SiH₃OC(CH₃)(CHC(CH₃)(O)) surface species on Mo(111) by detailed balance with unit sticking on rev-vdW-DF2 (remark: this method missed its lab check on binding energies; a lower, chelated state may have been missed) -> log10 of the desorption rate constant in s⁻¹ (200 °C) -20.9, log10 of the desorption rate constant in s⁻¹ (300 °C) -13.9, log10 of the desorption rate constant in s⁻¹ (400 °C) -9.0
cyclic C(CH₂CH₃)CH₂CH₂CHCHCH adsorbed on the Ru(101̄5) surface by detailed balance with unit sticking on optB88-vdW//rev-vdW-DF2 (remark: the same calculation in rev-vdW-DF2 missed its lab check on binding energies) -> log10 of the desorption rate constant in s⁻¹ (200 °C) -14.3, log10 of the desorption rate constant in s⁻¹ (300 °C) -8.6, log10 of the desorption rate constant in s⁻¹ (400 °C) -4.6